Simulation summary

Crystal; System; Functional; Remark; Result
the gas-phase dissociation Ag(Me-amd)⁻ (rearranged) → Ag + Me-amd⁻; Me-amd: N,N'-dimethylacetamidinato; ωB97M-V//ωB97X-D3(BJ); not checked against measurements; reaction energy for dissociation at 0 K 1.16 eV
Br/RuAl(110) with 1.0 Br atoms nm⁻² adsorbed on the originally clean surface; reaction HBr(g) → Br(surface) + 1/2 H2(g), cell area 1.00 nm²; rev-vdW-DF2//r²SCAN+rVV10; "r2SCAN+rVV10 missed its lab check; r2SCAN+rVV10's magnetism here may be an artefact"; mean reaction energy between zero coverage and this coverage -1.72 eV
the gas-phase ion-pair formation e⁻ + SiMe3(SH) → SiMe2(SH)⁺ + CH3⁻ + e⁻; -; B2GP-PLYP-D3(BJ)//ωB97X-D3(BJ); not checked against measurements; thermodynamic threshold energy at 0 K 10.06 eV
SiH2(NSi2H6) + H channel of gas-phase SiH3(NSi2H6) dissociation; -; r²SCAN-D4//ωB97X-D3(BJ); not checked against measurements; bond dissociation energy (BDE) at 0 K 3.67 eV